Relaxed structures from a DFT study of Ni at the coincidence interface of Cu(111) with Ta-terminated trigonal Ta2N(0001)

They can include metastable forms and reference structures, such as a clean host or a free molecule. Learned potentials proposed many of the starting structures, and made any amorphous part.

A periodic cell (Cu90N18NiTa36), relaxed in r2SCAN with the first 31 atoms held:
145
Lattice="8.849 2.1896 0 -6.3207 6.5687 0 0 0 24.4581" pbc="T T T"
N 0.414 4.614 19.546
N 3.371 5.349 19.546
N 1.256 7.543 19.546
N -0.437 1.718 19.59
N 2.528 2.434 19.555
N 5.494 3.158 19.59
N -2.545 3.871 19.59
N -4.647 6.081 19.555
N -1.689 6.802 19.555
Ta 1.271 1.219 20.847
Ta 4.208 1.929 20.847
Ta -2.966 5.6 20.847
Ta 7.206 2.64 20.903
Ta -0.844 3.46 20.903
Ta 2.095 4.14 20.853
Ta 4.999 4.837 20.903
Ta 0.005 6.324 20.853
Ta 2.941 7.042 20.853
Cu 0.53 4.938 23.033
Cu 3.032 5.288 23.033
Cu -3.376 7.295 23.031
Cu 1.479 7.28 23.033
Cu 0.284 0.52 23.115
Cu 1.645 2.766 23.072
Cu 4.096 3.133 23.115
Cu -1.868 5.094 23.115
Cu -4.493 5.151 23.072
Cu -0.961 7.4 23.072
Cu -0.794 2.678 23.284
Cu 6.504 2.988 23.284
Cu 5.651 5.271 23.284
Cu 2.955 2.186 0.723
Cu 1.732 4.368 0.687
Cu 0.376 6.531 0.685
Cu -4.643 6.585 0.723
Cu -2.125 6.563 0.721
Cu 2.928 6.625 0.685
Cu 0.461 2.144 0.812
Cu 5.406 2.177 0.811
Cu 7.937 2.181 0.763
Cu -0.808 4.332 0.763
Cu -3.359 4.445 0.811
Cu 4.227 4.442 0.763
Cu 6.735 4.382 0.886
Cu 1.694 1.463 2.835
Cu 4.195 1.451 2.834
Cu 0.428 3.659 2.824
Cu 2.943 3.655 2.805
Cu -0.853 5.84 2.804
Cu 1.677 5.843 2.779
Cu -3.386 5.86 2.834
Cu 4.192 5.856 2.823
Cu 0.409 8.015 2.82
Cu 2.939 8.036 2.803
Cu -0.84 1.457 2.854
Cu 5.454 3.647 2.854
Cu -2.117 3.669 2.855
Cu 0.41 0.731 4.887
Cu 2.938 0.737 4.892
Cu -0.855 2.929 4.892
Cu 1.671 2.934 4.892
Cu 4.198 2.927 4.891
Cu 6.736 2.921 4.887
Cu -4.653 5.109 4.888
Cu -2.115 5.115 4.889
Cu 0.415 5.12 4.896
Cu 2.93 5.114 4.897
Cu 5.46 5.109 4.893
Cu -0.845 7.301 4.887
Cu 1.678 7.297 4.892
Cu 0.39 2.204 6.94
Cu 2.943 2.215 6.931
Cu 5.481 2.205 6.934
Cu -3.386 4.367 6.939
Cu -4.667 6.577 6.928
Cu -2.109 6.558 6.923
Cu 7.974 2.197 6.964
Cu -0.846 4.367 6.967
Cu 1.676 4.386 7.004
Cu 4.202 4.399 6.977
Cu 6.725 4.385 6.953
Cu 0.41 6.569 6.994
Cu 2.931 6.577 6.992
Cu 4.244 1.445 8.906
Cu 1.665 1.526 8.921
Cu -3.426 5.828 8.915
Cu -0.872 1.5 9.033
Cu -2.142 3.633 9.028
Cu 5.492 3.653 9.03
Cu -0.873 5.747 9.032
Cu 2.859 8.101 9.03
Cu 0.457 3.624 9.107
Cu 3.016 3.681 9.075
Cu 1.672 5.846 9.099
Cu 4.203 5.901 9.088
Cu 0.359 8.014 9.087
Cu 2.932 0.768 10.772
Cu 0.509 1.144 11.104
Cu 4.504 2.645 11.099
Cu -2.519 5.019 11.102
Cu -4.914 5.423 11.136
Cu -0.981 6.926 11.133
Cu 6.899 2.934 11.172
Cu -0.951 3.077 11.168
Cu 0.493 4.978 11.201
Cu 5.389 4.977 11.167
Cu 3.018 5.256 11.199
Cu 1.514 7.31 11.198
Ni 2.086 3.008 11.251
Ta 2.932 0.731 13.251
Ta 0.806 2.93 13.32
Ta 3.75 3.675 13.332
Ta -1.246 5.123 13.347
Ta 2.507 8.723 13.347
Ta 5.913 1.483 13.354
Ta 6.727 4.381 13.388
Ta 1.675 5.84 13.388
Ta 4.626 6.539 13.352
N -0.429 1.689 14.649
N 2.512 2.419 14.619
N -4.632 6.09 14.629
N -1.711 6.826 14.627
N 5.451 3.166 14.65
N -2.53 3.907 14.65
N 0.412 4.616 14.673
N 3.362 5.353 14.678
N 1.25 7.545 14.677
Ta 1.255 1.218 15.914
Ta 4.2 1.948 15.915
Ta 7.15 2.681 15.938
Ta -0.854 3.407 15.935
Ta 2.095 4.133 15.932
Ta 5.048 4.869 15.935
Ta -2.958 5.603 15.916
Ta -0.016 6.332 15.932
Ta 2.942 7.063 15.934
Ta 5.892 1.458 18.287
Ta 8.844 2.189 18.288
Ta 0.834 2.909 18.286
Ta 3.792 3.64 18.288
Ta 6.736 4.372 18.31
Ta -1.275 5.1 18.287
Ta 1.679 5.833 18.277
Ta 4.634 6.562 18.286
Ta -3.376 7.292 18.279

A periodic cell (Cu90N18NiTa36), relaxed in r2SCAN with the first 31 atoms held:
145
Lattice="8.849 2.1896 0 -6.3207 6.5687 0 0 0 24.4581" pbc="T T T"
N 0.414 4.614 19.546
N 3.371 5.349 19.546
N 1.256 7.543 19.546
N -0.437 1.718 19.59
N 2.528 2.434 19.555
N 5.494 3.158 19.59
N -2.545 3.871 19.59
N -4.647 6.081 19.555
N -1.689 6.802 19.555
Ta 1.271 1.219 20.847
Ta 4.208 1.929 20.847
Ta -2.966 5.6 20.847
Ta 7.206 2.64 20.903
Ta -0.844 3.46 20.903
Ta 2.095 4.14 20.853
Ta 4.999 4.837 20.903
Ta 0.005 6.324 20.853
Ta 2.941 7.042 20.853
Cu 0.53 4.938 23.033
Cu 3.032 5.288 23.033
Cu -3.376 7.295 23.031
Cu 1.479 7.28 23.033
Cu 0.284 0.52 23.115
Cu 1.645 2.766 23.072
Cu 4.096 3.133 23.115
Cu -1.868 5.094 23.115
Cu -4.493 5.151 23.072
Cu -0.961 7.4 23.072
Cu -0.794 2.678 23.284
Cu 6.504 2.988 23.284
Cu 5.651 5.271 23.284
Cu 2.959 2.188 0.723
Cu 1.737 4.369 0.685
Cu 0.381 6.533 0.686
Cu -4.639 6.587 0.721
Cu -2.12 6.565 0.722
Cu 2.933 6.626 0.684
Cu 0.464 2.145 0.812
Cu 5.411 2.179 0.813
Cu 7.941 2.183 0.764
Cu -0.804 4.335 0.763
Cu -3.353 4.447 0.811
Cu 4.232 4.443 0.763
Cu -2.11 2.194 0.886
Cu 1.701 1.465 2.833
Cu 4.202 1.455 2.835
Cu 0.436 3.663 2.822
Cu 2.952 3.658 2.806
Cu -0.845 5.845 2.806
Cu 1.686 5.846 2.776
Cu -3.378 5.863 2.833
Cu 4.201 5.859 2.823
Cu 0.417 8.019 2.823
Cu 2.947 8.039 2.802
Cu -0.833 1.46 2.856
Cu -2.108 3.673 2.856
Cu 5.463 3.651 2.856
Cu 0.42 0.735 4.886
Cu 2.949 0.741 4.891
Cu -0.845 2.934 4.893
Cu 1.682 2.937 4.889
Cu 4.211 2.933 4.894
Cu 6.747 2.927 4.894
Cu -4.641 5.112 4.887
Cu -2.104 5.123 4.891
Cu 0.427 5.125 4.891
Cu 2.943 5.118 4.897
Cu 5.473 5.115 4.895
Cu -0.835 7.309 4.891
Cu 1.691 7.3 4.89
Cu 0.403 2.208 6.936
Cu 2.959 2.219 6.929
Cu 5.495 2.216 6.948
Cu -3.37 4.377 6.942
Cu -4.653 6.579 6.923
Cu -2.096 6.573 6.931
Cu -2.112 2.2 6.965
Cu 7.99 2.199 6.963
Cu -0.834 4.376 6.961
Cu 1.691 4.391 6.995
Cu 4.225 4.407 6.978
Cu 0.425 6.575 6.987
Cu 2.946 6.581 6.993
Cu 1.681 1.522 8.911
Cu 4.265 1.471 8.93
Cu -3.412 5.842 8.919
Cu -0.857 1.501 9.033
Cu -2.126 3.643 9.031
Cu 3.048 3.692 9.047
Cu -0.861 5.761 9.023
Cu 2.878 8.105 9.032
Cu 0.461 3.632 9.085
Cu 5.506 3.654 9.076
Cu 1.687 5.847 9.096
Cu 4.222 5.91 9.091
Cu 0.381 8.016 9.081
Cu 2.965 0.788 10.78
Cu 0.515 1.136 11.109
Cu 2.051 3.029 11.132
Cu -2.492 5.029 11.1
Cu -4.881 5.441 11.135
Cu -0.965 6.958 11.113
Ni 4.507 2.669 11.203
Cu 6.9 2.928 11.168
Cu -0.932 3.072 11.173
Cu 0.48 4.996 11.196
Cu 5.404 4.993 11.172
Cu 3.032 5.266 11.197
Cu 1.542 7.311 11.197
Ta 5.907 1.477 13.341
Ta 3.751 3.664 13.309
Ta -1.243 5.116 13.348
Ta -3.396 7.281 13.258
Ta 2.503 8.722 13.348
Ta 0.792 2.933 13.359
Ta 6.723 4.374 13.38
Ta 1.672 5.837 13.394
Ta 4.622 6.531 13.352
N 2.515 2.418 14.618
N 5.445 3.165 14.639
N -2.532 3.902 14.648
N -4.639 6.083 14.63
N -1.71 6.824 14.623
N -0.434 1.687 14.65
N 0.409 4.62 14.681
N 3.36 5.353 14.679
N 1.246 7.543 14.678
Ta 1.254 1.216 15.913
Ta 4.196 1.949 15.908
Ta 7.149 2.68 15.935
Ta -0.857 3.406 15.935
Ta 2.096 4.132 15.934
Ta 5.045 4.869 15.934
Ta -2.961 5.604 15.912
Ta -0.019 6.33 15.934
Ta 2.941 7.065 15.936
Ta 5.891 1.458 18.287
Ta 8.844 2.19 18.288
Ta 0.834 2.908 18.285
Ta 3.791 3.639 18.289
Ta 6.737 4.373 18.31
Ta -1.276 5.1 18.287
Ta 1.679 5.833 18.279
Ta 4.635 6.562 18.285
Ta -3.377 7.292 18.275

A periodic cell (Cu90N18NiTa36), relaxed in r2SCAN with the first 31 atoms held:
145
Lattice="8.849 2.1896 0 -6.3207 6.5687 0 0 0 24.4581" pbc="T T T"
N 0.414 4.614 19.546
N 3.371 5.349 19.546
N 1.256 7.543 19.546
N -0.437 1.718 19.59
N 2.528 2.434 19.555
N 5.494 3.158 19.59
N -2.545 3.871 19.59
N -4.647 6.081 19.555
N -1.689 6.802 19.555
Ta 1.271 1.219 20.847
Ta 4.208 1.929 20.847
Ta -2.966 5.6 20.847
Ta 7.206 2.64 20.903
Ta -0.844 3.46 20.903
Ta 2.095 4.14 20.853
Ta 4.999 4.837 20.903
Ta 0.005 6.324 20.853
Ta 2.941 7.042 20.853
Cu 0.53 4.938 23.033
Cu 3.032 5.288 23.033
Cu -3.376 7.295 23.031
Cu 1.479 7.28 23.033
Cu 0.284 0.52 23.115
Cu 1.645 2.766 23.072
Cu 4.096 3.133 23.115
Cu -1.868 5.094 23.115
Cu -4.493 5.151 23.072
Cu -0.961 7.4 23.072
Cu -0.794 2.678 23.284
Cu 6.504 2.988 23.284
Cu 5.651 5.271 23.284
Cu 2.954 2.185 0.722
Cu 1.731 4.367 0.686
Cu 0.376 6.53 0.685
Cu -4.644 6.584 0.722
Cu -2.126 6.562 0.721
Cu 2.926 6.624 0.685
Cu 0.459 2.143 0.813
Cu 5.405 2.176 0.81
Cu 7.936 2.18 0.763
Cu -0.809 4.332 0.763
Cu -3.36 4.444 0.811
Cu 4.226 4.441 0.762
Cu 6.734 4.38 0.885
Cu 4.193 1.448 2.832
Cu 1.691 1.46 2.835
Cu 0.427 3.659 2.823
Cu 2.941 3.652 2.804
Cu -0.854 5.838 2.805
Cu 1.675 5.841 2.779
Cu -3.388 5.857 2.834
Cu 4.189 5.853 2.821
Cu 0.407 8.013 2.821
Cu 2.937 8.034 2.804
Cu -0.842 1.455 2.855
Cu 5.453 3.644 2.852
Cu -2.118 3.667 2.854
Cu 0.406 0.73 4.89
Cu 2.936 0.732 4.89
Cu -0.858 2.929 4.891
Cu 1.668 2.932 4.89
Cu 4.197 2.923 4.887
Cu 6.734 2.919 4.889
Cu -4.657 5.104 4.887
Cu -2.117 5.112 4.89
Cu 0.411 5.118 4.9
Cu 2.926 5.111 4.896
Cu 5.458 5.107 4.887
Cu -0.848 7.298 4.888
Cu 1.675 7.294 4.894
Cu 0.386 2.206 6.941
Cu 2.94 2.209 6.921
Cu 5.477 2.201 6.936
Cu -3.389 4.361 6.936
Cu -4.672 6.569 6.922
Cu -2.111 6.553 6.924
Cu 7.97 2.192 6.965
Cu -0.851 4.365 6.974
Cu 1.668 4.385 7.005
Cu 4.203 4.397 6.964
Cu 6.723 4.382 6.95
Cu 0.405 6.566 7
Cu 2.924 6.571 6.997
Cu 4.235 1.438 8.906
Cu 1.66 1.514 8.906
Cu -3.43 5.82 8.908
Cu -0.875 1.496 9.029
Cu -2.146 3.625 9.033
Cu 5.49 3.647 9.029
Cu 3.024 3.684 9.032
Cu -0.874 5.739 9.048
Cu 2.853 8.094 9.033
Cu 0.448 3.634 9.128
Cu 1.655 5.836 9.124
Cu 4.197 5.896 9.086
Cu 0.351 8.009 9.089
Cu 2.921 0.744 10.772
Cu 0.495 1.126 11.102
Cu 4.478 2.642 11.098
Cu 2.037 3.022 11.129
Cu -2.517 5.005 11.093
Cu -4.918 5.411 11.136
Cu -0.993 6.929 11.133
Cu 6.884 2.935 11.168
Cu -0.945 3.071 11.175
Cu 5.378 4.969 11.171
Cu 3.008 5.252 11.195
Cu 1.501 7.307 11.204
Ni 0.471 4.992 11.305
Ta 2.934 0.734 13.257
Ta 5.913 1.485 13.349
Ta 3.749 3.678 13.341
Ta -1.237 5.124 13.325
Ta 2.509 8.724 13.349
Ta 0.797 2.937 13.351
Ta 6.729 4.381 13.385
Ta 1.674 5.834 13.377
Ta 4.628 6.538 13.355
N 2.514 2.42 14.628
N 5.449 3.17 14.648
N -2.528 3.908 14.649
N -4.631 6.09 14.63
N -1.709 6.823 14.625
N -0.43 1.692 14.651
N 0.408 4.624 14.671
N 3.365 5.355 14.681
N 1.25 7.544 14.675
Ta 1.255 1.218 15.915
Ta 4.2 1.951 15.913
Ta 7.15 2.684 15.935
Ta -0.857 3.409 15.936
Ta 2.098 4.135 15.934
Ta 5.049 4.87 15.937
Ta -2.958 5.605 15.915
Ta -0.016 6.334 15.932
Ta 2.942 7.063 15.935
Ta 5.891 1.459 18.285
Ta 8.844 2.19 18.287
Ta 0.835 2.908 18.286
Ta 3.792 3.639 18.288
Ta 6.736 4.372 18.311
Ta -1.277 5.1 18.289
Ta 1.68 5.833 18.279
Ta 4.634 6.562 18.286
Ta -3.377 7.293 18.277

A periodic cell (Cu90N18NiTa36), relaxed in r2SCAN with the first 31 atoms held:
145
Lattice="8.849 2.1896 0 -6.3207 6.5687 0 0 0 24.4581" pbc="T T T"
N 0.414 4.614 19.546
N 3.371 5.349 19.546
N 1.256 7.543 19.546
N -0.437 1.718 19.59
N 2.528 2.434 19.555
N 5.494 3.158 19.59
N -2.545 3.871 19.59
N -4.647 6.081 19.555
N -1.689 6.802 19.555
Ta 1.271 1.219 20.847
Ta 4.208 1.929 20.847
Ta -2.966 5.6 20.847
Ta 7.206 2.64 20.903
Ta -0.844 3.46 20.903
Ta 2.095 4.14 20.853
Ta 4.999 4.837 20.903
Ta 0.005 6.324 20.853
Ta 2.941 7.042 20.853
Cu 0.53 4.938 23.033
Cu 3.032 5.288 23.033
Cu -3.376 7.295 23.031
Cu 1.479 7.28 23.033
Cu 0.284 0.52 23.115
Cu 1.645 2.766 23.072
Cu 4.096 3.133 23.115
Cu -1.868 5.094 23.115
Cu -4.493 5.151 23.072
Cu -0.961 7.4 23.072
Cu -0.794 2.678 23.284
Cu 6.504 2.988 23.284
Cu 5.651 5.271 23.284
Cu 2.956 2.182 0.723
Cu 1.734 4.364 0.685
Cu 0.378 6.527 0.685
Cu -4.641 6.581 0.723
Cu -2.123 6.56 0.723
Cu 2.929 6.621 0.685
Cu 0.461 2.139 0.813
Cu 5.407 2.174 0.813
Cu 7.938 2.178 0.764
Cu -0.807 4.329 0.764
Cu -3.356 4.441 0.812
Cu 4.229 4.438 0.763
Cu 6.737 4.378 0.887
Cu 4.196 1.445 2.835
Cu 1.696 1.455 2.837
Cu 2.946 3.648 2.805
Cu 0.432 3.652 2.823
Cu -0.85 5.834 2.806
Cu 1.68 5.836 2.776
Cu 4.195 5.85 2.821
Cu -3.383 5.854 2.837
Cu 0.41 8.009 2.821
Cu 2.941 8.029 2.805
Cu -0.838 1.449 2.858
Cu 5.457 3.641 2.857
Cu -2.113 3.663 2.858
Cu 0.414 0.72 4.892
Cu -0.848 2.918 4.894
Cu 1.676 2.923 4.893
Cu 4.201 2.917 4.893
Cu 6.736 2.91 4.893
Cu -4.648 5.1 4.89
Cu -2.11 5.108 4.893
Cu 0.418 5.111 4.893
Cu 2.935 5.106 4.891
Cu 5.466 5.104 4.893
Cu -3.379 7.295 4.898
Cu -0.845 7.292 4.891
Cu 1.68 7.287 4.89
Cu 0.403 2.186 6.949
Cu 2.949 2.199 6.939
Cu 5.476 2.19 6.95
Cu -3.379 4.362 6.947
Cu 6.732 4.372 6.95
Cu -2.107 6.547 6.938
Cu -4.661 6.562 6.937
Cu 7.975 2.182 6.962
Cu -0.841 4.354 6.964
Cu 1.682 4.377 6.991
Cu 4.214 4.392 6.964
Cu 0.411 6.557 6.991
Cu 2.935 6.566 6.989
Cu 4.234 1.42 8.945
Cu 1.689 1.495 8.945
Cu -3.426 5.82 8.942
Cu -0.866 1.484 9.029
Cu -2.139 3.615 9.029
Cu 5.5 3.638 9.03
Cu 3.035 3.678 9.031
Cu -0.871 5.73 9.032
Cu 2.859 8.088 9.027
Cu 0.457 3.611 9.085
Cu 1.674 5.833 9.097
Cu 4.206 5.887 9.083
Cu 0.361 7.999 9.084
Ni -3.378 7.287 10.853
Cu 0.516 1.121 11.104
Cu 4.493 2.627 11.106
Cu 2.067 2.994 11.128
Cu -2.511 4.992 11.103
Cu -4.912 5.403 11.124
Cu -0.975 6.916 11.129
Cu 6.9 2.924 11.169
Cu -0.943 3.057 11.167
Cu 0.492 4.964 11.198
Cu 5.384 4.954 11.166
Cu 3.016 5.247 11.196
Cu 1.515 7.297 11.196
Ta 2.935 0.737 13.23
Ta 0.797 2.938 13.35
Ta 3.753 3.679 13.34
Ta -1.243 5.122 13.341
Ta 4.627 6.536 13.348
Ta 2.506 8.726 13.342
Ta 5.914 1.485 13.352
Ta 6.728 4.384 13.381
Ta 1.673 5.842 13.389
N -0.429 1.693 14.648
N 2.514 2.421 14.623
N 5.451 3.171 14.649
N -2.53 3.91 14.649
N -4.631 6.093 14.621
N -1.711 6.826 14.622
N 0.409 4.623 14.677
N 3.363 5.359 14.677
N 1.249 7.548 14.676
Ta 1.256 1.22 15.912
Ta 4.198 1.951 15.912
Ta 7.151 2.685 15.936
Ta -0.856 3.411 15.936
Ta 2.097 4.136 15.932
Ta 5.049 4.872 15.936
Ta -2.96 5.609 15.911
Ta -0.016 6.334 15.932
Ta 2.942 7.066 15.933
Ta 5.892 1.459 18.286
Ta 8.844 2.19 18.288
Ta 0.835 2.909 18.285
Ta 3.791 3.64 18.288
Ta 6.736 4.373 18.31
Ta -1.275 5.1 18.288
Ta 1.679 5.834 18.278
Ta 4.634 6.563 18.286
Ta -3.376 7.293 18.277

A periodic cell (Cu90N18NiTa36), relaxed in r2SCAN with the first 31 atoms held:
145
Lattice="8.849 2.1896 0 -6.3207 6.5687 0 0 0 24.4581" pbc="T T T"
N 0.414 4.614 19.546
N 3.371 5.349 19.546
N 1.256 7.543 19.546
N -0.437 1.718 19.59
N 2.528 2.434 19.555
N 5.494 3.158 19.59
N -2.545 3.871 19.59
N -4.647 6.081 19.555
N -1.689 6.802 19.555
Ta 1.271 1.219 20.847
Ta 4.208 1.929 20.847
Ta -2.966 5.6 20.847
Ta 7.206 2.64 20.903
Ta -0.844 3.46 20.903
Ta 2.095 4.14 20.853
Ta 4.999 4.837 20.903
Ta 0.005 6.324 20.853
Ta 2.941 7.042 20.853
Cu 0.53 4.938 23.033
Cu 3.032 5.288 23.033
Cu -3.376 7.295 23.031
Cu 1.479 7.28 23.033
Cu 0.284 0.52 23.115
Cu 1.645 2.766 23.072
Cu 4.096 3.133 23.115
Cu -1.868 5.094 23.115
Cu -4.493 5.151 23.072
Cu -0.961 7.4 23.072
Cu -0.794 2.678 23.284
Cu 6.504 2.988 23.284
Cu 5.651 5.271 23.284
Cu 2.952 2.184 0.722
Cu 1.73 4.366 0.686
Cu 0.374 6.53 0.685
Cu -4.646 6.584 0.722
Cu -2.128 6.562 0.72
Cu 2.925 6.623 0.685
Cu 0.457 2.142 0.813
Cu 5.403 2.176 0.811
Cu 7.935 2.179 0.764
Cu -0.81 4.331 0.763
Cu -3.361 4.443 0.81
Cu 4.225 4.439 0.763
Cu 6.733 4.38 0.886
Cu 4.19 1.448 2.832
Cu 1.688 1.46 2.834
Cu 0.423 3.657 2.824
Cu 2.938 3.651 2.805
Cu -0.858 5.839 2.803
Cu 1.672 5.84 2.778
Cu -3.391 5.857 2.832
Cu 4.187 5.852 2.82
Cu 0.405 8.013 2.822
Cu 2.934 8.033 2.804
Cu -0.846 1.454 2.856
Cu 5.451 3.643 2.854
Cu -2.121 3.666 2.854
Cu 0.401 0.726 4.889
Cu 2.93 0.731 4.888
Cu -0.864 2.925 4.893
Cu 1.662 2.928 4.891
Cu 4.192 2.921 4.889
Cu 6.729 2.917 4.894
Cu -4.659 5.102 4.885
Cu -2.121 5.112 4.886
Cu 0.407 5.119 4.894
Cu 2.924 5.109 4.894
Cu 5.456 5.104 4.89
Cu -0.853 7.299 4.889
Cu 1.671 7.294 4.894
Cu 0.374 2.195 6.944
Cu 2.932 2.206 6.923
Cu 5.471 2.201 6.945
Cu -3.392 4.358 6.933
Cu -4.677 6.566 6.921
Cu -2.119 6.553 6.92
Cu 7.964 2.191 6.974
Cu -0.857 4.364 6.964
Cu 1.664 4.385 6.991
Cu 4.202 4.392 6.969
Cu 6.718 4.376 6.964
Cu 0.4 6.57 6.998
Cu 2.922 6.569 6.99
Cu 4.225 1.433 8.908
Cu 1.648 1.504 8.91
Cu -3.437 5.812 8.907
Cu -2.153 3.624 9.032
Cu 3.011 3.681 9.025
Cu -0.887 5.745 9.029
Cu 2.85 8.091 9.03
Cu -0.899 1.482 9.071
Cu 0.436 3.62 9.082
Cu 5.486 3.643 9.057
Cu 1.656 5.846 9.101
Cu 4.191 5.889 9.081
Cu 0.345 8.019 9.111
Cu 2.913 0.729 10.772
Cu 0.474 1.099 11.107
Cu 4.462 2.642 11.092
Cu 2.031 2.994 11.122
Cu -2.503 5.009 11.104
Cu -4.909 5.388 11.125
Cu -0.987 6.944 11.122
Cu -0.942 3.058 11.162
Cu 0.473 4.984 11.201
Cu 5.377 4.978 11.168
Cu 3.002 5.242 11.195
Cu 1.515 7.324 11.206
Ni 6.844 2.939 11.279
Ta 2.939 0.737 13.257
Ta 5.922 1.484 13.341
Ta 3.755 3.678 13.337
Ta -1.239 5.125 13.348
Ta 0.802 2.938 13.354
Ta 6.739 4.376 13.362
Ta 1.678 5.838 13.394
Ta 4.631 6.534 13.354
Ta 2.517 8.716 13.352
N -0.427 1.694 14.643
N 2.518 2.421 14.627
N 5.453 3.172 14.638
N -4.623 6.091 14.629
N -1.709 6.827 14.628
N -2.527 3.91 14.651
N 0.413 4.623 14.681
N 3.366 5.354 14.679
N 1.25 7.544 14.676
Ta 1.257 1.22 15.914
Ta 4.202 1.95 15.913
Ta 7.152 2.686 15.928
Ta -0.855 3.41 15.935
Ta 2.1 4.134 15.935
Ta 5.051 4.872 15.935
Ta -2.96 5.609 15.915
Ta -0.014 6.335 15.934
Ta 2.944 7.066 15.932
Ta 5.892 1.46 18.285
Ta 8.845 2.19 18.286
Ta 0.835 2.909 18.286
Ta 3.791 3.64 18.288
Ta 6.737 4.373 18.31
Ta -1.275 5.1 18.288
Ta 1.68 5.834 18.278
Ta 4.635 6.562 18.286
Ta -3.376 7.293 18.278

A periodic cell (Cu90N18NiTa36), relaxed in r2SCAN with the first 31 atoms held:
145
Lattice="8.849 2.1896 0 -6.3207 6.5687 0 0 0 24.4581" pbc="T T T"
N 0.414 4.614 19.546
N 3.371 5.349 19.546
N 1.256 7.543 19.546
N -0.437 1.718 19.59
N 2.528 2.434 19.555
N 5.494 3.158 19.59
N -2.545 3.871 19.59
N -4.647 6.081 19.555
N -1.689 6.802 19.555
Ta 1.271 1.219 20.847
Ta 4.208 1.929 20.847
Ta -2.966 5.6 20.847
Ta 7.206 2.64 20.903
Ta -0.844 3.46 20.903
Ta 2.095 4.14 20.853
Ta 4.999 4.837 20.903
Ta 0.005 6.324 20.853
Ta 2.941 7.042 20.853
Cu 0.53 4.938 23.033
Cu 3.032 5.288 23.033
Cu -3.376 7.295 23.031
Cu 1.479 7.28 23.033
Cu 0.284 0.52 23.115
Cu 1.645 2.766 23.072
Cu 4.096 3.133 23.115
Cu -1.868 5.094 23.115
Cu -4.493 5.151 23.072
Cu -0.961 7.4 23.072
Cu -0.794 2.678 23.284
Cu 6.504 2.988 23.284
Cu 5.651 5.271 23.284
Cu 2.956 2.184 0.722
Cu 1.734 4.366 0.686
Cu 0.378 6.529 0.686
Cu -4.641 6.583 0.721
Cu -2.123 6.561 0.72
Cu 2.929 6.623 0.684
Cu 0.461 2.142 0.812
Cu 5.407 2.176 0.811
Cu 7.939 2.179 0.763
Cu -0.806 4.331 0.763
Cu -3.357 4.444 0.81
Cu 4.229 4.44 0.762
Cu 6.736 4.38 0.885
Cu 4.198 1.448 2.832
Cu 1.695 1.459 2.833
Cu 0.431 3.657 2.823
Cu 2.947 3.65 2.803
Cu -0.85 5.838 2.805
Cu 1.68 5.839 2.778
Cu -3.383 5.857 2.832
Cu 4.194 5.852 2.82
Cu 0.412 8.012 2.821
Cu 2.942 8.032 2.802
Cu -0.838 1.454 2.853
Cu 5.458 3.643 2.853
Cu -2.114 3.667 2.853
Cu 0.412 0.726 4.885
Cu 2.942 0.731 4.889
Cu -0.854 2.925 4.891
Cu 1.674 2.929 4.887
Cu 4.204 2.922 4.888
Cu 6.74 2.917 4.89
Cu -4.648 5.102 4.885
Cu -2.111 5.112 4.888
Cu 0.418 5.117 4.893
Cu 2.937 5.107 4.895
Cu 5.466 5.105 4.89
Cu -0.841 7.299 4.89
Cu 1.682 7.291 4.891
Cu 0.394 2.197 6.934
Cu 2.947 2.208 6.92
Cu 5.485 2.207 6.944
Cu -3.379 4.359 6.934
Cu -4.663 6.566 6.919
Cu -2.106 6.555 6.923
Cu 7.979 2.187 6.961
Cu -0.843 4.362 6.964
Cu 1.68 4.383 6.994
Cu 4.22 4.392 6.974
Cu 6.727 4.375 6.961
Cu 0.413 6.566 6.994
Cu 2.938 6.568 6.991
Cu 1.671 1.506 8.905
Cu 4.248 1.452 8.908
Cu -3.422 5.815 8.906
Cu -0.876 1.487 9.027
Cu -2.142 3.614 9.029
Ni 5.503 3.646 9.025
Cu 3.044 3.683 9.032
Cu -0.875 5.741 9.031
Cu 2.864 8.09 9.028
Cu 0.456 3.617 9.086
Cu 1.674 5.841 9.098
Cu 4.216 5.882 9.085
Cu 0.358 8.018 9.084
Cu 2.94 0.734 10.769
Cu 0.505 1.129 11.102
Cu 4.49 2.648 11.086
Cu 2.059 3.006 11.128
Cu -2.512 5 11.1
Cu -4.913 5.415 11.136
Cu -0.98 6.928 11.131
Cu 6.886 2.93 11.155
Cu -0.944 3.063 11.168
Cu 0.485 4.976 11.196
Cu 5.388 4.962 11.154
Cu 3.019 5.253 11.199
Cu 1.513 7.306 11.198
Ta 2.933 0.734 13.255
Ta 3.751 3.675 13.342
Ta -1.243 5.123 13.342
Ta 2.505 8.725 13.346
Ta 5.912 1.484 13.355
Ta 0.796 2.937 13.35
Ta 6.726 4.381 13.382
Ta 1.673 5.84 13.39
Ta 4.627 6.534 13.352
N -0.43 1.693 14.648
N 2.513 2.42 14.627
N -2.529 3.909 14.648
N -4.633 6.091 14.627
N -1.711 6.826 14.627
N 5.449 3.17 14.65
N 0.409 4.623 14.678
N 3.36 5.357 14.678
N 1.248 7.545 14.678
Ta 1.255 1.22 15.915
Ta 4.198 1.95 15.915
Ta 7.15 2.684 15.935
Ta -0.857 3.41 15.936
Ta 2.096 4.135 15.935
Ta 5.047 4.872 15.935
Ta -2.96 5.607 15.914
Ta -0.017 6.333 15.935
Ta 2.942 7.065 15.935
Ta 5.891 1.459 18.286
Ta 8.844 2.19 18.287
Ta 0.834 2.909 18.286
Ta 3.791 3.64 18.288
Ta 6.736 4.373 18.31
Ta -1.276 5.1 18.288
Ta 1.679 5.833 18.279
Ta 4.634 6.562 18.285
Ta -3.377 7.292 18.278
